DFT results

When glassy Fe–Si–B (69 at.% Fe, 17 at.% Si and 14 at.% B) is calculated with r²SCAN (remark: a learned potential made the glass; this method failed its lab check), the lattice thermal conductivity at room temperature is 0.89 W/(m·K).